Simulation summary

crystal  symmetry  system  theory  remark  result
wurtz-stannite Ag2CdGeS4  -  Mo-on-Ag substitution (MoAg), 1 out of 8  vdW-DF-cx  -  total spin moment per cell 1 μB; maximum local spin moment 0.592 μB
Ba2Ir3O9  I23  Co substituting for Ir, 1 in 6  DFT-LDA  doubtful: it includes the strain energy of another functional's geometry  energy of substitution -0.03 eV
MgSc3In2  -  (10-10) film, about 9 Å thick ({211} on the underlying cubic axes)  DFT-LDA  -  near-Fermi-level density of states (DOS, window half-width ≈ 0.2 eV) 1.116 states/eV per atom
Cu3Sn  P63/mmc  (10-10) surface, 4.8 Å film  DFT (PBEsol)  doubtful  near-Fermi-level density of states (DOS, window half-width ≈ 0.2 eV) 0.367 states/eV per atom
RhPt2B  Pmmn  -  DFT (PBEsol)  -  near-Fermi-level density of states (DOS, window half-width ≈ 0.2 eV) 0.680 states/eV per atom; polycrystalline shear modulus in the Voigt-Reuss-Hill approximation 54.07 GPa; modulus of elasticity (Hill average) 151.4 GPa; isotropic Poisson ratio (VRH) 0.400; polycrystalline longitudinal sound velocity 4.458 km s⁻¹; polycrystalline shear wave velocity 1.819 km s⁻¹
Na2UO4  Pbam  -  LDA+U  -  computed width of the largest electronic gap close to EF 2.841 eV; computed energy gap between occupied and unoccupied states 2.841 eV
TiFe2Al5  I4/mmm  -  r2SCAN meta-GGA  -  net spin moment 0.55 μB/atom
Zn3S2Te  Cc  P substituting for S (site 1 of 2), 1 in 12  r2SCAN meta-GGA  doubtful: the moment doesn't fit the electron count, so bands are partly filled on this k-mesh  computed width of the largest electronic gap close to EF 1.862 eV; computed energy gap between occupied and unoccupied states 0.000 eV
triclinic Cs4IrS3O  P1, no. 1  -  DFT (PBEsol)  not the ground state  maximum local spin moment 1.022 μB; ΔH_mix relative to Cs4IrO4 (C2/m) and Cs4IrS4 (C2/m) 18.51 meV atom⁻¹
orthorhombic Co2NiPd  Pmm2, no. 25  -  TASK  -  near-Fermi-level density of states (DOS, window half-width ≈ 0.4 eV) 0.879 states/eV per atom; spin polarization near EF -73.12 %; maximum local spin moment 2.051 μB
tetragonal Mn4CoAl5  P4/mmm, no. 123  (110) surface, 5.8 Å thick  HSE06 hybrid DFT  -  E_vac − EF 4.40 eV
IrBiTe  P213  -  HSE12  -  computed electronic band gap 1.20 eV
indium antimonide-IV  Cmcm, no. 63  P-on-Sb substitution (PSb) (6-fold site), 1 out of 12  PET-OMAD-S (machine-learned potential)  -  energy of substitution 0.28 eV
cubic MgTaRuCo  F-43m, no. 216  -  PBEsol+SOC  -  near-Fermi-level density of states (DOS, window half-width ≈ 0.4 eV) 0.323 states/eV per atom
monoclinic InAlGa2As2Sb2  Cm, no. 8  -  r2SCAN meta-GGA  -  B0 59 GPa
monoclinic GaAlBN3  P2_1, no. 4  neutral Ga vacancy (VGa), simulation box of 36 atoms  DFT-LDA  -  total spin moment per cell 2.999 μB; maximum local spin moment 0.742 μB
Fe5Co3B4  Cm  Ni substituting for Fe (site 4 of 5), 1 in 15  r2SCAN meta-GGA  -  near-Fermi-level density of states (DOS, window half-width ≈ 0.4 eV) 0.499 states/eV per atom; spin polarization near EF -50.77 %; total spin moment per cell 45.26 μB; maximum local spin moment 2.657 μB
tetragonal BaCu2O2  I4_1/amd, no. 141  Hg-on-Cu substitution (HgCu), 1 out of 12  HISS  -  computed width of the largest electronic gap close to EF 1.345 eV; computed energy gap between occupied and unoccupied states 1.345 eV; total spin moment per cell 1 μB; maximum local spin moment 0.210 μB
Pt2NiPdAu2Ga2  P4mm  -  DFT-LDA  -  near-Fermi-level density of states (DOS, window half-width ≈ 0.4 eV) 0.333 states/eV per atom
trigonal TiSnPtSe6  P312, no. 149  -  r2SCAN+rVV10  doubtful: the cell and its end members may not have kept one structure  ΔH_mix relative to Sn2PtSe6 (P-31m) and Ti2PtSe6 (P-31m) 54.18 meV atom⁻¹
MoSiGe  P3212  -  DFT-LDA  doubtful  n at 589 nm 4.988; extinction coefficient k at 589 nm 2.630
hexagonal Ba4OBr6  P6_3mc, no. 186  Y-on-Ba substitution (YBa) (10-fold site), 1 out of 16  r2SCAN+rVV10  doubtful: it includes the strain energy of another functional's geometry  energy of substitution 2.79 eV
rhombohedral NiCuF6  R-3, no. 148  (11-20) surface, 7.3 Å thick  r2SCAN meta-GGA  doubtful  average nearest-neighbor distance 1.784 Å; extent of the slab's atomic coordinates along the surface normal 7.905 Å; separation of the closest pair of atoms 1.717 Å
cubic SrPb3O4  Pm-3m, no. 221  -  WC  -  computed electronic band gap 0.00 eV